formula, case, functional, remark, result
amorphous Si₃N₄ with 4.3 × 10¹⁴ F/cm² and 4.3 × 10¹⁴ NH/cm², "reaction F* + aniline → NHPh* + HF, 1.16 nm² periodic slab, gas held at 10 Pa", transition-state theory on HSE06-D3(BJ)//r²SCAN+rVV10, r2SCAN+rVV10 missed its lab check on sticking probabilities; its edge-sharing tetrahedra may be unusually reactive; one patch of a glass that a learned potential made; the slab has a lower form; with estimated vibrations, "log10 of the net rate per site in s⁻¹ at 150 °C, for this reaction in the absence of competing ones -9.9; log10 of the net rate per site in s⁻¹ at 250 °C, for this reaction in the absence of competing ones -8.3; log10 of the net rate per site in s⁻¹ at 350 °C, for this reaction in the absence of competing ones -7.2; log10 of the net rate per site in s⁻¹ at 450 °C, for this reaction in the absence of competing ones -6.4"
bare Cu(111) surface, "reaction Ru(EtCp)2 → C14H17Ru* + H* (by C-H scission; Ru(EtCp)2 = bis(ethylcyclopentadienyl)ruthenium) at a full inhibitor layer of pivalic acid (bound by tBuCOOH → C5H9O2* + ½ H2; 3.4 per nm²), 1.48 nm² periodic slab, gas held at 10 Pa", transition-state theory on rev-vdW-DF2//r²SCAN+rVV10, "not checked against measurements; an unconfirmed saddle; assumes that the H is carried off; the inhibitors move aside, over an unknown barrier; with estimated vibrations", "log10 of the net rate per site in s⁻¹ at 150 °C, for this reaction in the absence of competing ones -21.9; log10 of the net rate per site in s⁻¹ at 250 °C, for this reaction in the absence of competing ones -17.8; log10 of the net rate per site in s⁻¹ at 350 °C, for this reaction in the absence of competing ones -15.0"